| Compound | Space group | System | Functional | Remark | Result |
|---|---|---|---|---|---|
| Si7Ge4Sn3 | Cm | +1.2% biaxial strain in the (010) plane | optB88-vdW | - | energy relative to the unstrained cell 3.140 meV/atom; mean in-plane stress, positive in tension 1.677 GPa |
| Ga4TeSe2S | P3m1 | -3% biaxial strain in the (0001) plane | DFT-LDA | - | energy relative to the unstrained cell 16.43 meV/atom; mean in-plane stress, positive in tension -3.800 GPa |
| Se | P3121 | -1% biaxial strain in the (0001) plane | PBE+D3(BJ) | - | energy relative to the unstrained cell 0.578 meV/atom; mean in-plane stress, positive in tension -0.328 GPa |
| ordered Ge0.1Si0.9 | R3m | -0.75% biaxial strain in the (0001) plane | GGA-PBE | - | energy relative to the unstrained cell 1.494 meV/atom; mean in-plane stress, positive in tension -1.560 GPa |
| LaYTaNbO8 | P2 | -0.75% biaxial strain in the (001) plane | CHGNet 0.3.0+D3(BJ) (machine-learned potential) | - | energy relative to the unstrained cell 0.712 meV/atom; mean in-plane stress, positive in tension -1.179 GPa |
| ZnSnN2 | R3m | +2% biaxial strain in the (0001) plane | PET-OMAD-S (machine-learned potential) | - | energy relative to the unstrained cell 9.894 meV/atom; mean in-plane stress, positive in tension 5.715 GPa |
| KF | Fm-3m | -1% uniaxial strain along [001] | GGA-PBEsol | - | energy relative to the unstrained cell 0.572 meV/atom; uniaxial stress, positive in tension -0.716 GPa |
| Co2Ni2Cu | R3m | +0.75% biaxial strain in the (0001) plane | EAM (force field) | - | energy relative to the unstrained cell 1.317 meV/atom; mean in-plane stress, positive in tension 2.454 GPa |
| Mo3S4Te2 | - | two-dimensional crystal, +1.6% uniaxial strain along a shortest lattice vector | GGA-PBEsol | - | energy relative to the unstrained cell 2.525 meV/atom; uniaxial stress, positive in tension 1.752 N/m |
| TiSiO4 | Cmmm | +4.5% uniaxial strain along [001], other dimensions held | rigid-ion Morse (force field) | - | energy relative to the unstrained cell 25.31 meV/atom; uniaxial stress, positive in tension 17.86 GPa |
| TiMoS2Se2 | P3m1 | +3% biaxial strain in the (0001) plane | GFN1-xTB (tight binding) | doubtful: it relaxed to a cell whose proportions differ from the given one's by over 8% | energy relative to the unstrained cell 15.69 meV/atom; mean in-plane stress, positive in tension 4.151 GPa |
| CuAu-ordered GaAs0.5Sb0.5 | - | +2.4% biaxial strain in the (001) plane, other dimensions held | GGA-PBEsol | - | energy relative to the unstrained cell 11.44 meV/atom; mean in-plane stress, positive in tension 2.900 GPa |
| AuAg9In2 | Cmmm | +1.2% biaxial strain in the (001) plane | GGA-PBE | doubtful | energy relative to the unstrained cell 0.969 meV/atom |
| PbGe2Se3 | P-3m1 | +1.6% biaxial strain in the (0001) plane, other dimensions held | MACE-MPA-0 (machine-learned potential) | - | energy relative to the unstrained cell 4.527 meV/atom; mean in-plane stress, positive in tension 1.755 GPa |
| CuAu-ordered GaAs0.5P0.5 | P-4m2 | +3% biaxial strain in the (001) plane, other dimensions held | GGA-PBE | - | energy relative to the unstrained cell 17.61 meV/atom; mean in-plane stress, positive in tension 4.130 GPa |
| Hg2SSe | P3m1 | +2.4% biaxial strain in the (0001) plane | r²SCAN | - | energy relative to the unstrained cell 8.173 meV/atom; mean in-plane stress, positive in tension 1.992 GPa |
| FeCo2Ni3 | P2/m | +0.5% biaxial strain in the (001) plane | MACE-MPA-0 (machine-learned potential) | - | energy relative to the unstrained cell 0.733 meV/atom; mean in-plane stress, positive in tension 2.085 GPa |
| Cd2Bi2Te5 | P-3m1 | +1.5% uniaxial strain along [1-100], other dimensions held | rev-vdW-DF2 | - | energy relative to the unstrained cell 0.965 meV/atom; uniaxial stress, positive in tension 0.705 GPa |
| ordered Ge0.625Si0.375 | P3m1 | -0.8% uniaxial strain along [1-100] | GGA-PBEsol | - | energy relative to the unstrained cell 0.632 meV/atom; uniaxial stress, positive in tension -1.146 GPa |
| Li4Mg2PbSn | R-3m | -1.5% uniaxial strain along [0001] | MACE-MPA-0 (machine-learned potential) | - | energy relative to the unstrained cell 1.008 meV/atom; uniaxial stress, positive in tension -1.160 GPa |
| AgI | Fm-3m | +1.6% biaxial strain in the (001) plane | GFN1-xTB (tight binding) | - | energy relative to the unstrained cell 4.513 meV/atom; mean in-plane stress, positive in tension 1.485 GPa |
| ordered Ta0.5Nb0.5VO5 | Pm | -0.5% biaxial strain in the (100) plane | GGA-PBE | - | energy relative to the unstrained cell 0.398 meV/atom; mean in-plane stress, positive in tension -0.450 GPa |
| 3C-SiC | F-43m | +1.5% biaxial strain in the (110) plane | GFN1-xTB (tight binding) | - | energy relative to the unstrained cell 7.184 meV/atom; mean in-plane stress, positive in tension 6.668 GPa |
| Al2CS | R3m | -0.5% uniaxial strain along [1-100] | PET-OMAD-S (machine-learned potential) | - | energy relative to the unstrained cell 0.217 meV/atom; uniaxial stress, positive in tension -0.913 GPa |